With transition-state theory on optB88-vdW//r²SCAN+rVV10 (no better than guessing on published processes), we obtain for the initial uptake of bis(cyclopentadienyl)dimethylhafnium after the inhibitor trimethoxy(propyl)silane (100 Pa; a full layer wherever it stays) on clean W(110) compared with amorphous SiO2 with an OH density of 4.1 nm⁻² (precursor at 10 Pa) (remark: r2SCAN+rVV10 missed its lab check on sticking probabilities; first steps on ideal surfaces, not a film's selectivity; one patch of a glass that a learned potential made; the limits are for a further step that takes 1 s or no time; the slab has a lower form; this approach missed its lab check on selectivity) a lower limit of log10 of the uptake-rate ratio W(110)/SiO2 at 150 °C of -17.2 and a maximum log10 ratio of uptake rates, W(110) over SiO2, at 150 °C (upper bound) of -14.6. Calculations on the elementary step Al(acac)(N(CH3)2)2* → Al(acac)(N(CH3)2)* + N(CH3)2* over IrAl(110) with mixed Al/Ir termination (acac: acetylacetonate) with harmonic transition-state theory on rev-vdW-DF2 (remark: this method missed its lab check on barriers) yield a log₁₀ of the forward rate constant kf (s⁻¹) at 200 °C of 6.2, a log₁₀ of the forward rate constant kf (s⁻¹) at 300 °C of 7.5, a log₁₀ of the forward rate constant kf (s⁻¹) at 400 °C of 8.4, a log10 of the backward rate constant in site⁻¹ s⁻¹ at 300 °C and unit coverages of 2.2 and a log10 of the fraction of gas-phase collisions with the surface that lead to reaction at 300 °C of 0.0. Calculations on a free-standing (111) slab of monoclinic (P21/c) ZrO2 with 3 cation layers (in-plane lattice relaxed, with areas as cut, bare) with r²SCAN+rVV10 (remark: not checked against measurements) yield a surface energy σ (mean of both faces) of 1.44 J m-2, an energy with respect to the bulk monoclinic (P21/c) phase of 739.0 meV per cation and an abs(E_vac(top face) − E_vac(bottom face)) of 0.00 eV. With r²SCAN+rVV10, we obtain for La-doped wurtzite Al0.67Sc0.33N with La on 8.33% of cation sites ((0001) film at -1% biaxial strain, one quasi-random Al28Sc16La4N48 cell) (remark: not checked against measurements) a lattice parameter a of 3.296 Å and a c lattice parameter of 5.155 Å.